First-principles data

B2GP-PLYP-D3(BJ)//ωB97X-D3(BJ) run on gas-phase dissociative ionization e⁻ + CrO2(NMe2)2 → CrO(NMe2)2⁺ + O + 2 e⁻ (remark: not checked against measurements; the double hybrid and the other functionals disagree) finished: thermodynamic threshold energy at 0 K = 14.42 eV
CCSD(T)//ωB97X-D3(BJ) run on gas-phase dissociative ionization e⁻ + GaCl(NEt2) → GaCl⁺ + NEt2 + 2 e⁻ (remark: not checked against measurements) finished: thermodynamic threshold energy at 0 K = 10.84 eV
r2SCAN-D4//ωB97X-D3(BJ) run on gas-phase reaction e + Cr(CO)4(NH3) → NH3⁺ + Cr(CO)4 + 2e (remark: not checked against measurements) finished: thermodynamic threshold energy at 0 K = 11.36 eV
CCSD(T)//ωB97X-D3(BJ) run on the gas-phase ion-pair formation e⁻ + GaMe3(NCMe) → GaMe3⁻ + MeCN⁺ + e⁻, NCMe: acetonitrile (remark: not checked against measurements) finished: thermodynamic threshold energy at 0 K = 12.72 eV
r2SCAN-D4//ωB97X-D3(BJ) run on gas-phase ion-pair formation e⁻ + TeCl(SMe) → TeCl⁻ + SMe⁺ (rearranged) + e⁻ (remark: not checked against measurements) finished: thermodynamic threshold energy at 0 K = 7.95 eV
CCSD(T)//ωB97X-D3(BJ) run on gas-phase dissociative ionization e⁻ + YCl2(OSiMe3) → YCl(OSiMe3) + Cl⁺ + 2 e⁻ (remark: not checked against measurements) finished: thermodynamic threshold energy at 0 K = 18.20 eV
r2SCAN-D4//ωB97X-D3(BJ) run on gas-phase dissociative ionization e⁻ + BMe2(SiMe3) → BMe(SiMe3)⁺ + CH3 + 2 e⁻ (remark: not checked against measurements) finished: thermodynamic threshold energy at 0 K = 9.97 eV
r2SCAN-D4//ωB97X-D3(BJ) run on gas-phase dissociative electron attachment e⁻ + LaCp2Br → LaCpBr + Cp⁻ (remark: not checked against measurements) finished: thermodynamic threshold energy at 0 K = 2.46 eV
CCSD(T)//ωB97X-D3(BJ) run on gas-phase ion-pair formation e⁻ + InCpCl2 → InCpCl⁺ (rearranged) + Cl⁻ + e⁻ (remark: not checked against measurements) finished: thermodynamic threshold energy at 0 K = 6.88 eV
PBE0-D3(BJ)//ωB97X-D3(BJ) run on gas-phase dissociative ionization e⁻ + BMe2(tBu) → BMe(tBu) + CH3⁺ + 2 e⁻ (remark: not checked against measurements) finished: thermodynamic threshold energy at 0 K = 14.27 eV
ωB97M-V//ωB97X-D3(BJ) run on the gas-phase dissociative ionization e⁻ + TeCl(NHtBu) → TeCl⁺ + NHtBu + 2 e⁻ (remark: not checked against measurements) finished: thermodynamic threshold energy at 0 K = 11.11 eV
CCSD(T)//ωB97X-D3(BJ) run on gas-phase dissociative electron attachment e⁻ + ZnMePh → ZnMe + Ph⁻ (remark: not checked against measurements) finished: thermodynamic threshold energy at 0 K = 2.64 eV